Crystal & Space group & System & Method & Remark & Result \\
\hline
EuPbS2 & R-3m & -4.5% biaxial strain in the (0001) plane, other dimensions held & DFT-PBE & - & largest spin moment on one atom 6.564 μB; energy relative to the unstrained cell 44.53 meV/atom; mean in-plane stress, positive in tension -6.308 GPa \\
Sr2TiMnO6 & Fm-3m & - & DFT-PBEsol & not the ground state & largest spin moment on one atom 2.311 μB \\
NiCdCuF6 & P-31c & - & DFT (r2SCAN) & - & largest spin moment on one atom 1.770 μB \\
InNiLiF6 & P-31c & - & DFT (r2SCAN) & - & largest spin moment on one atom 1.780 μB \\
Sr2PbRuO6 & P4/mmm & - & hybrid DFT (HSE06) & - & largest spin moment on one atom 1.455 μB \\
MnZrO3 & R3c & -3% biaxial strain in the (0001) plane & DFT-PBE & - & largest spin moment on one atom 4.279 μB; energy relative to the unstrained cell 19.80 meV/atom; mean in-plane stress, positive in tension -8.357 GPa \\
ordered Ni2Si0.5Ge0.5O4 & F-43m & under biaxial strain of -1.5% in the (001) plane & DFT-PBE & - & largest spin moment on one atom 1.562 μB; energy relative to the unstrained cell 4.777 meV/atom; mean in-plane stress, positive in tension -5.022 GPa \\
FeSbS4 & Cmmm & - & DFT-PBEsol & - & largest spin moment on one atom 1.960 μB \\